Q: What does SCAN+rVV10 give for La2Au2AlInGa4 [Pmm2] (1 + 1 superlattice) (remark: doubtful: it includes the strain energy of another functional's geometry)?
A: The formation enthalpy is -0.83 eV per atom.

Q: What does r²SCAN+SOC give for HfTiPd6 [P4/mmm, no. 123] (2/2 superlattice) (remark: doubtful: it includes the strain energy of another functional's geometry)?
A: The formation enthalpy is -0.76 eV per atom.

Task: estimate the GGA-PBEsol result for Co2ZrSiGe [Cmme, no. 67] (2/2 superlattice).
Answer: formation enthalpy -0.72 eV per atom

Task: estimate the PET-OMat-S (machine-learned potential) result for Fe3Co [Pmmn, no. 59].
Answer: formation enthalpy 0.06 eV per atom

Task: estimate the optPBE-vdW result for MoWBC2 [Pmm2, no. 25] (2/2 superlattice).
Answer: formation enthalpy 0.33 eV per atom

Task: estimate the MACE-MPA-0 (machine-learned potential) result for HfNi2Si2 [I4/mmm, no. 139].
Answer: formation enthalpy -0.77 eV per atom

Q: What does GGA-PBEsol give for Co10CuPd [P-6m2, no. 187] (2/2 superlattice)?
A: The formation enthalpy is 0.06 eV per atom.

Q: What does RPA@r²SCAN give for Mo2C [P-3m1]?
A: The formation enthalpy is -0.08 eV per atom.
In experiments on Mo2C (phase not stated), the formation enthalpy is -10.9 kcal/mol (298 K).